DFT results

HSE06 run on BaS2O3 (P2_1/m) finished: computed band-gap energy = 5.13 eV
HSE06 run on KIrSe2 (R-3m) finished: computed band-gap energy = 1.96 eV
PBE run on Ce2Pt8Zn9 (R-3m) finished: computed band-gap energy = 0.00 eV
r²SCAN run on Mn3SnC (Pm-3m) finished: computed band-gap energy = 0.00 eV
PBE run on Na13Zn4As3 (P-6m2) finished: computed band-gap energy = 0.00 eV
HSE06 run on Cs4NaAu5 (Amm2) finished: computed band-gap energy = 0.32 eV
PBE run on NaBH4 (Ama2) finished: computed band-gap energy = 6.29 eV
r²SCAN run on MnNiIr2 (P4/mmm) finished: computed band-gap energy = 0.00 eV
r²SCAN run on Mo3Se2I2 (P1), no spin finished: computed band-gap energy = 1.32 eV
HSE06 run on KTaO2 (P6_3/mmc) finished: computed band-gap energy = 1.93 eV
HSE06 run on LiPbF3 (Cmcm) finished: computed band-gap energy = 5.27 eV
PBE run on LiSbS2 (Pnma) finished: computed band-gap energy = 1.64 eV